crystal & space group & case & method & remark & result \\
\hline
Cu2O(100) with 5.6 bridging OH per nm² (a model of copper's native oxide) & - & reaction Ta(NMe2)5 → Ta(NMe2)4* + NMe2* (with further changes of bonds; Ta(NMe2)5 = pentakis(dimethylamido)tantalum), 1.43 nm² cell & r2SCAN+rVV10 & the saddle may be that of another motion & d$_{TS}$(Ta–O) of the bond formed in the reaction 2.05 Å; d$_{TS}$(N–Cu) of the bond formed in the reaction 1.87 Å; d$_{TS}$(Ta–N) of the bond cleaved in the reaction 3.30 Å; TS imaginary frequency (lower bound) 28 cm-1 \\
CCHCHCC_ads on molybdenum (321) & - & - & rev-vdW-DF2 & - & d(C_ads–Mo_surf), shortest 2.03 Å; maximum C-C bond length within the adsorbate 1.46 Å; adsorbate C–H bond length 1.10 Å \\
a-HfO$_{2}$ with a surface OH coverage of 6.7 per nm² & - & reaction O-H* + Hf(MeCp)2Me2 → O-Hf(MeCp)2Me* + CH4 (Hf(MeCp)2Me2 = dimethylbis(methylcyclopentadienyl)hafnium) at a full inhibitor layer of bis(dimethylamino)dimethylsilane (bound by SiMe2(NMe2)2 + H* → SiC4H12N* + C2H7N; 1.7 per nm²), less one molecule per cell,, 1.19 nm² slab cell, gas phase at 10 Pa & transition-state theory on ωB97M-V//r2SCAN+rVV10 & not checked against measurements; one patch of a glass that a learned potential made; with estimated vibrations & k$_{B}$ T² d ln k/dT for the reaction from the adsorbed state at 250 °C 1.10 eV; log k (base 10, k in s⁻¹) for the surface reaction from the adsorbed state at 250 °C 0.9; log10 of the rate constant of the reverse reaction in s⁻¹ at 250 °C -10.0; k$_{B}$ T² d ln k$_{des}$/dT for the gaseous product at 250 °C 0.20 eV; base-10 logarithm of the product desorption rate constant in s⁻¹ at 250 °C 11.0; log10 of the fraction of impinging molecules that react at 250 °C -4.7 \\
rhodium silicide Rh$_{2}$Si & Pnma, orthorhombic & (011) surface plane, outer planes as cut: Rh2/Rh2/Rh2/Rh2 at depths of 0.0/0.9/1.3/2.2 Å, axes: 5.5 × 3.9 × 7.4 Å & RPBE//rev-vdW-DF2 & not checked against measurements & workfunction 4.2 eV \\
bixbyite indium sesquioxide & Ia$\bar{3}$, cubic & Bi-on-In substitution, In site surrounded by 6 O atoms averaging 2.19 Å away, m$_{tot}$(q = +1) = 1 μB, m$_{tot}$(q = 0) = 0 μB & DFT (r2SCAN) & this method missed its lab check & donor level (+/0) above E$_{v}$ 1.12 eV; donor level (+/0) below E$_{c}$ 0.54 eV \\
gaseous Mn(MeCp)(CO)2 & - & name: dicarbonyl(methylcyclopentadienyl)manganese & ωB97M-V//ωB97X-D3(BJ) & a ground state's spin is unsure & multiplicity of the most stable spin state 3 \\
amorphous InGaZnO$_{4}$ & - & In atom (bonded to 6 O; 3.04 Å from the defect) at interstitial H (charge +1; as a hydroxyl; nearest metals Zn at 2.3 Å, Ga at 2.4 Å, Zn at 2.8 Å, In at 3.0 Å and Ga at 3.1 Å) & LAK on r2SCAN geometries & such values missed their lab check, which had only other elements; a learned potential made the glass; the structure isn't a minimum in HSE06; includes a lasting rearrangement of the glass & C_Q(¹¹⁵In) 98 MHz \\
cyclo[CH(SiH)CHCHCHCH]* → cyclo[CH(Si)CHCHCHCH]* + H* on Ru/Si-terminated CsCl-type RuSi(110) & - & - & harmonic transition-state theory on RPBE//rev-vdW-DF2 & - & log10(k$_{1}$/s⁻¹), forward step, T = 200 °C 5.5; log10(k$_{1}$/s⁻¹), forward step, T = 300 °C 6.9; log10(k$_{1}$/s⁻¹), forward step, T = 400 °C 7.9; log10 of the reverse rate constant in s⁻¹ at 300 °C, per site at unit coverages 10.4 \\